DFT results

NdThOs3Si3 in P4/nmm, plane: (0 0 1), along: 1 0 0 by DFT-PBEsol -> ideal shear stress τ_max 4.8 GPa, shear strain at maximum shear stress 10 %